DFT results

Crystal; System; Method; Remark; Length of the new Y-Cl bond in the product [Å]
fluorinated bixbyite Y2O3(111), F areal density 9.3 × 10¹⁴ cm⁻²; etch step *YF3 + HCl(g) → *YF3-Cl + H (on 1 O) (HCl splitting its H-Cl bond), lateral cell area of 1.94 nm²; r2SCAN+rVV10; the surface has many forms, and lower ones may exist; 2.56